DFT results

| crystal | space group | system | functional | remark | electron affinity [eV] | expt. |
|---|---|---|---|---|---|---|
| ordered In0.5GaAl0.5S3 | C2/c, #15 | (001) surface plane, t_film = 12.4 Å | HSE06 | - | 4.48 | - |
| Zr3TiS8 | R-3m | sheet, 1 layer | MS-PBEl | - | 5.40 | - |
| PbSnS3 | Pnma, #62 | (010) surface plane, t_film = 3.9 Å | PBEsol | - | 3.87 | - |
| NaBC | P6_3/mmc, #194 | (11-20) surface plane, t_film = 8.4 Å | optB88-vdW | - | 1.63 | - |
| ordered Mg0.5Hg0.5S | R-3m, #166 | (11-20) surface plane, t_film = 3.9 Å | HSE06 | - | 3.25 | - |
| ZrS2Br2 | P-1, #2 | isolated sheet, 1L nanosheet | r2SCAN+D3(BJ)-ATM | - | 4.54 | - |
| Bi3Sb3S4Te5 | P1, #1 | isolated sheet, 2-layer-thick film | sX-LDA | doubtful | 4.64 | - |
| InBr2 | Pnna, #52 | (001) surface plane, t_film = 15.5 Å | MS1 | - | 3.74 | - |
| Ba2MgF6 | - | slab model of the (100) surface, ≈8-Å-thick layer with the outermost F substituted by H, indices in the ordered crystal's lattice basis | HSE06 | - | 1.16 | - |
| MgSnN2 | Pna21 | (100) surface, 14.8 Å film | MS1 | - | 4.24 | - |
| CdSnZnO3 | P2_1/m, #11 | (010) surface plane, t_film = 6.6 Å | HISS | - | 3.35 | - |
| GeAs2 | Pbam, #55 | isolated sheet, 1L nanosheet | r2SCAN+D3(BJ) | - | 3.88 | - |
| rock-salt AgCl | Fm-3m, #225 | (001) surface plane, t_film = 16.3 Å | LDA | - | 5.07 | AgCl (Fm-3m): electron affinity = 3 eV |
| ordered SnS1.5Se0.5 | - | isolated sheet | r²SCAN | - | 5.23 | - |
| Rb2MgCdF6 | Fm-3m | (110) surface, 11.9 Å film | r2SCAN+D3(BJ)-ATM | - | 3.82 | - |
| Sn2S3 | P2_1/m, #11 | isolated sheet, 1L nanosheet | BEEF-vdW | - | 4.87 | Sn2S3 (Pnma): electron affinity = 3.56 eV (single crystal, 300 K, XPS and IPES) |